1. ordered Si0.5Ge0.5Cl2 in Pmn21, orthorhombic: HSE06+D3 mean interatomic distance between germanium and its 2 nearest neighbouring atoms 2.145 Å